Simulation summary

Crystal, Case, Functional, Remark, Result
reaction Rh(CH2CHCHCH2)(Cp)* → Rh(Cp)* + CH2CHCHCH2* on Rh(111), -, optB88-vdW//rev-vdW-DF2, "the same calculation in rev-vdW-DF2 missed its lab check; an adsorbate's ring lies on the surface, and has nearly left its metal; DFT didn't follow the whole path", activation energy (Ea) relative to the adsorbed reactant state 0.53 eV
"Si(110), with one F on each top Si atom", "etch step (*Si)(*SiF)2SiF + H2O(g) → (*Si)(*SiF)2Si(OH) + HF(g) (H2O replacing F), 1.25 nm² cell", transition-state theory on HSE06-D3(BJ)//r2SCAN+rVV10 with a ωB97M-V cluster correction, r2SCAN+rVV10 missed its lab check on barriers, log10(r/s⁻¹) for barrier crossing per vacant site from the gas at 1 Torr and 25 °C -13.2; log10(r/s⁻¹) for barrier crossing per vacant site from the gas at 1 Torr and 250 °C -6.9; log10(r/s⁻¹) for barrier crossing per vacant site from the gas at 1 Torr and 600 °C -3.4; log10 of the rate constant in s⁻¹ for reaction from the adsorbed state at 25 °C -8.5; log10 of the rate constant in s⁻¹ for reaction from the adsorbed state at 250 °C -0.1; log10 of the rate constant in s⁻¹ for reaction from the adsorbed state at 600 °C 4.2
MoF5 adsorbed on Al-precovered Mo(110) with 14.3 Al atoms per nm², cell cross-section 1.12 nm^2, RPBE//rev-vdW-DF2, the same calculation in rev-vdW-DF2 missed its lab check on clean surfaces; an adsorbed state may be short-lived; it may split as it lands, E_ads (negative if bound) -2.11 eV; ΔΔE_ads vs. clean surface (positive = weaker binding) 0.51 eV
amorphous In-Ga-Zn oxide (In:Ga:Zn = 3:2:1), "O atom (bonded to 2 In and 1 Ga; 2.67 Å from the defect) at an O vacancy holding two H (charge 0; as two H on metals; the missing O was bonded to 1 In and 2 Ga; nearest metals Ga at 2.1 Å, In at 2.1 Å, Ga at 2.4 Å, Ga at 3.2 Å and In at 3.7 Å)", DFT-r2SCAN, not checked against measurements; a learned potential made the glass; with the core hole its sign may differ, O 1s XPS binding energy shift (initial-state approximation) referenced to the mean of all O sites in the defect-free film -0.31 eV; change in the atom's initial-state O 1s binding energy on introducing the defect 0.13 eV
non-crystalline SrTiO3, "reaction Sr-O + H2 → Sr-H + H-O of one molecule with one Sr-O bond, single typical site, bond length 2.48 Å, first shell of target Sr: 6 O, of leaving O: 1 Ti and 3 Sr, angles to the bond at O: 99°, 110°, 149°", transition-state theory on r2SCAN+rVV10, not checked against measurements; a learned potential made the glass; other bonds change too; may be several orders of magnitude too high; the search is unsure in glasses with a metal; reducing the cations instead may be far more favourable; the attacked bond doesn't fully break; no tunnelling or back reaction, "log10 of the reaction rate constant k in s⁻¹ at 25 °C, starting from the molecular precursor state beside the bond -10.5; base-10 logarithm of the per-bond reaction rate in s⁻¹ under equilibrium with the gas phase (p = 1 bar, T = 25 °C) -27.5"
Al(CH2CHCH2)Cl2(ads) → AlCl2(ads) + CH2CHCH2(ads) on NiAl(100) with Al termination, -, harmonic transition-state theory on optB88-vdW//rev-vdW-DF2, the same calculation in rev-vdW-DF2 missed its lab check on barriers, "decadic logarithm of the forward rate coefficient in s⁻¹ at 200 °C 11.5; decadic logarithm of the forward rate coefficient in s⁻¹ at 300 °C 11.7; decadic logarithm of the forward rate coefficient in s⁻¹ at 400 °C 11.9; log10(k_rev/s⁻¹) at 300 °C, per site at unit coverages 7.8; log10 of the probability of reaction per surface impingement from the gas at 300 °C 0.0"
"TiN/o-HfO2/TiN stack in short circuit ((001)-oriented Pca2_1 film, Ti-terminated (111) electrodes)", "8 cation planes thick, rock-salt TiN strained to fit the film, abrupt single-domain model, polarization counted from cubic fluorite, with 1/2 O removed and 1/2 F added for each outermost cation at its top interface, polarized away from the top interface", r2SCAN+rVV10, not checked against measurements, "shift in the top-electrode electron injection barrier, referenced to the stoichiometric interface 0.19 eV"
ferroelectric orthorhombic HfO2, "hafnium-site silicon adjacent to an interstitial hydrogen atom (Si_{Hf}–H_{i}), charge 0, spin 1/2, about C1 symmetry, nucleus: O with 1 Si at 1.66 Å and 2 Hf at 2.10 to 2.26 Å, 1.66 Å from the atom with the most spin", PBEsol on HSE06 geometries, this charge is never the stable one; the electron may be partly the host's own, a_iso(¹⁷O) -34.5 MHz; anisotropic ¹⁷O hyperfine coupling constant b (A∥ = a + 2b) -8.59 MHz; spin density integrated over the atom's Voronoi cell 0.053 electrons